First-principles data

Compound  Symmetry  Case  Method  Mn²⁺ emission energy (r2SCAN+U) [eV]
rhombohedral CsTlMgSnO₄  No. 146  -  r2SCAN+U, scaled to measurement  2.43
monoclinic CaAs₂O₆  No. 15  -  r2SCAN+U, scaled to measurement  2.22
tetragonal Mg₃ZnO₄  No. 139  ion: Mn2+, site: Mg  r2SCAN+U, scaled to measurement  1.69
calcite CaCO₃  No. 167  -  r2SCAN+U, scaled to measurement  2.00